Computed values

Crystal & Case & Functional & Remark & Result \\
\hline
a-SiO2 with a surface OH coverage of 4.1 per nm² & reaction MoF6 → MoF5* + F* at a full inhibitor layer of bis(dimethylamino)dimethylsilane (bound by SiMe2(NMe2)2 + H* → SiC4H12N* + C2H7N; 2.1 per nm²), less one molecule per cell,, 1.45 nm² supercell & HSE06-D3(BJ)//r²SCAN+rVV10 & not checked against measurements; its electronic state is in doubt; one patch of a glass that a learned potential made; the reference layer relaxed to a lower form; the slab has a lower form & activation energy from the adsorbed state 1.89 eV \\
Si(111), with one H on each top Si atom & etch step (*Si)3SiH + NH3(g) → (*Si)2SiH(NH2) + *SiH (NH3 breaking the Si-Si back bond), 1.15 nm² cell & HSE06-D3(BJ)//r²SCAN+rVV10 & r2SCAN+rVV10 missed its lab check on barriers & activation barrier relative to the adsorbed state 1.83 eV; transition-state energy relative to the separated reactants 1.71 eV; barrier height for the reverse reaction 1.03 eV; overall barrier (largest rise from any state to a later one) 1.83 eV \\